According to HSE06 on r2SCAN geometries, an In atom (neighbours O at 2.07, 2.15, 2.19, 2.19, 2.20 and 2.48 Å; nearest metal Zn at 2.91 Å; 5.59 Å from the defect) at an O vacancy holding one H (charge 0; as H on metal; the missing O was bonded to 2 In and 2 Zn; nearest metals In at 2.0 Å, Zn at 2.0 Å, In at 2.2 Å, Zn at 2.7 Å and Ga at 3.6 Å) in amorphous In-Ga-Zn-O (In:Ga:Zn = 5:1:6) (remark: a learned potential made the glass; this form is never the stable one in HSE06) has a local s spin magnetization inside the PAW sphere of 0.002 electrons, a p component of the local spin magnetization in the PAW sphere of 0.002 electrons and a d-orbital spin population in the atom's PAW sphere of 0.001 electrons.
According to HSE06 on r2SCAN geometries, an In atom (neighbours O at 2.08, 2.10, 2.15, 2.16 and 2.18 Å; nearest metal In at 3.04 Å; 2.23 Å from the defect) at an O vacancy (charge +1; the missing O was bonded to 2 In, 1 Ga and 1 Zn; nearest metals Zn at 2.1 Å, In at 2.2 Å, In at 2.3 Å, Ga at 2.5 Å and In at 3.3 Å) in amorphous In-Ga-Zn oxide (In:Ga:Zn = 1:2:1) (remark: a learned potential made the glass; this form is never the stable one in HSE06) has a local s spin magnetization inside the PAW sphere of 0.010 electrons, a p component of the local spin magnetization in the PAW sphere of 0.007 electrons and a d-orbital spin population in the atom's PAW sphere of 0.004 electrons.
At the LAK on r2SCAN geometries level, an H atom (neighbours Ga at 1.84 Å (which has 4 O), In at 2.03 Å (4 O); nearest O at 2.48 and 2.62 Å) at an O vacancy holding one H (charge 0; as H on metal; the missing O was bonded to 1 In and 2 Ga; nearest metals In at 1.8 Å, Ga at 1.9 Å, Ga at 2.4 Å, Zn at 2.8 Å and In at 3.0 Å) in amorphous In-Ga-Zn oxide (In:Ga:Zn = 2:3:1) (remark: a learned potential made the glass; this form is never the stable one in HSE06) shows a local s spin magnetization inside the PAW sphere of 0.069 electrons.
According to LAK on r2SCAN geometries, a Zn atom (neighbours O at 1.91, 1.98, 2.00 and 2.04 Å; nearest metal Zn at 2.73 Å; 3.41 Å from the defect) at interstitial H (charge 0; as H on metal; nearest metals Zn at 1.7 Å, Ga at 1.9 Å, Ga at 2.7 Å, Zn at 2.9 Å and Ga at 2.9 Å) in amorphous oxide of Ga and Zn in the atomic ratio 1:2 (remark: a learned potential made the glass; the structure isn't a minimum in HSE06; this form is never the stable one in HSE06) has a local s spin magnetization inside the PAW sphere of -0.002 electrons, a p component of the local spin magnetization in the PAW sphere of -0.001 electrons and a d-orbital spin population in the atom's PAW sphere of 0.005 electrons.
According to r2SCAN, an In atom (neighbours O at 2.06, 2.08, 2.15, 2.31 and 2.35 Å; nearest metal Zn at 2.94 Å; 5.23 Å from the defect) at an O vacancy (charge +1; the missing O was bonded to 2 In and 3 Zn; nearest metals Zn at 1.9 Å, In at 2.2 Å, Zn at 2.4 Å, Zn at 2.6 Å and In at 2.6 Å) in amorphous oxide of In and Zn in the atomic ratio 1:1 (remark: a learned potential made the glass; it may ionize in a larger cell; this form is never the stable one in HSE06) has a local s spin magnetization inside the PAW sphere of 0.003 electrons, a p component of the local spin magnetization in the PAW sphere of 0.001 electrons and a d-orbital spin population in the atom's PAW sphere of 0.000 electrons.
According to LAK on r2SCAN geometries, an In atom (neighbours O at 2.01, 2.09, 2.17, 2.20 and 2.22 Å; nearest metal Zn at 2.67 Å; 4.36 Å from the defect) at an O vacancy (charge +1; the missing O was bonded to 1 Ga and 3 Zn; nearest metals Ga at 1.7 Å, Zn at 1.7 Å, Zn at 2.2 Å, Zn at 2.6 Å and Zn at 2.9 Å) in amorphous In-Ga-Zn-O (In:Ga:Zn = 1:1:4) (remark: a learned potential made the glass; this form is never the stable one in HSE06) has a local s spin magnetization inside the PAW sphere of 0.001 electrons, a p component of the local spin magnetization in the PAW sphere of 0.000 electrons and a d-orbital spin population in the atom's PAW sphere of 0.000 electrons.
According to HSE06 on r2SCAN geometries, a Zn atom (neighbours O at 1.93, 1.94, 1.94 and 2.13 Å; nearest metal Zn at 2.87 Å; 7.24 Å from the defect) at an O vacancy holding one H (charge 0; as H on metal; the missing O was bonded to 1 Ga and 2 Zn; nearest metals Zn at 1.8 Å, Zn at 2.1 Å, Zn at 2.7 Å, Zn at 2.8 Å and Ga at 2.8 Å) in amorphous oxide of Ga and Zn in the atomic ratio 1:5 (remark: a learned potential made the glass; the structure isn't a minimum in HSE06; this form is never the stable one in HSE06) has a local s spin magnetization inside the PAW sphere of 0.001 electrons, a p component of the local spin magnetization in the PAW sphere of 0.002 electrons and a d-orbital spin population in the atom's PAW sphere of 0.002 electrons.
According to HSE06 on r2SCAN geometries, a Zn atom (neighbours O at 1.92, 1.94 and 1.98 Å; H at 1.68 Å; nearest metal Zn at 2.80 Å; 1.68 Å from the defect) at an O vacancy holding two H (charge +1; as two H on metals; the missing O was bonded to 1 In and 3 Zn; nearest metals Zn at 1.9 Å, Zn at 2.1 Å, Zn at 2.2 Å, In at 2.4 Å and Zn at 3.0 Å) in amorphous oxide of In and Zn in the atomic ratio 1:3 (remark: a learned potential made the glass; the structure isn't a minimum in HSE06; this form is never the stable one in HSE06) has a local s spin magnetization inside the PAW sphere of -0.001 electrons, a p component of the local spin magnetization in the PAW sphere of 0.024 electrons and a d-orbital spin population in the atom's PAW sphere of 0.044 electrons.
According to LAK on r2SCAN geometries, an O atom (neighbours Ga at 1.91 Å (which has 3 O), Zn at 2.12 Å (4 O), In at 2.21 Å (4 O), In at 2.27 Å (5 O); 2.45 Å from the defect) at an O vacancy (charge +1; the missing O was bonded to 2 In and 1 Ga; nearest metals Ga at 1.7 Å, In at 2.0 Å, In at 2.3 Å, Ga at 3.3 Å and Zn at 3.8 Å) in a-InGaZnO4 at a low density of 4.75 g/cm³ (remark: a learned potential made the glass; this form is never the stable one in HSE06) has a local s spin magnetization inside the PAW sphere of 0.009 electrons and a p component of the local spin magnetization in the PAW sphere of 0.065 electrons.
At the LAK on r2SCAN geometries level, a Ga atom (neighbours O at 1.80, 1.86, 1.87 and 1.87 Å; nearest metal Ga at 3.13 Å; 4.53 Å from the defect) at an O vacancy (charge +1; the missing O was bonded to 3 Ga; nearest metals Ga at 1.8 Å, Ga at 2.3 Å, Ga at 2.7 Å, Ga at 2.9 Å and Ga at 3.0 Å) in amorphous oxide of In and Ga in the atomic ratio 1:2 (remark: a learned potential made the glass; it may ionize in a larger cell; this form is never the stable one in HSE06) shows a local s spin magnetization inside the PAW sphere of 0.005 electrons, a p component of the local spin magnetization in the PAW sphere of 0.004 electrons and a d-orbital spin population in the atom's PAW sphere of 0.001 electrons.
At the HSE06 on r2SCAN geometries level, a Ga atom (neighbours O at 1.81, 1.85, 1.90 and 1.92 Å; nearest metal In at 2.91 Å; 2.73 Å from the defect) at interstitial H (charge 0; as H on metal; nearest metals Zn at 1.8 Å, Zn at 2.4 Å, Ga at 2.7 Å, Ga at 2.8 Å and In at 3.3 Å) in amorphous In-Ga-Zn-O (In:Ga:Zn = 1:3:6) (remark: a learned potential made the glass; the structure isn't a minimum in HSE06; this form is never the stable one in HSE06) shows a local s spin magnetization inside the PAW sphere of -0.001 electrons, a p component of the local spin magnetization in the PAW sphere of -0.002 electrons and a d-orbital spin population in the atom's PAW sphere of 0.000 electrons.
At the HSE06 on r2SCAN geometries level, an O atom (neighbours Zn at 1.90 Å (which has 3 O), Zn at 2.01 Å (4 O), In at 2.11 Å (4 O), In at 2.33 Å (6 O); 2.67 Å from the defect) at an O vacancy (charge +1; the missing O was bonded to 2 In and 2 Zn; nearest metals In at 2.1 Å, Zn at 2.2 Å, In at 2.3 Å, Zn at 2.5 Å and Zn at 3.5 Å) in amorphous In-Ga-Zn-O (In:Ga:Zn = 2:1:1) (remark: a learned potential made the glass; it may ionize in a larger cell; this form is never the stable one in HSE06) shows a local s spin magnetization inside the PAW sphere of 0.009 electrons and a p component of the local spin magnetization in the PAW sphere of 0.049 electrons.